Computed values

The (111) surface plane of Ag3 V1 (Pm-3m) (slab thickness = 7.2 Å) was studied in LDA, where its net spin moment equals 0.9 μ_B/atom.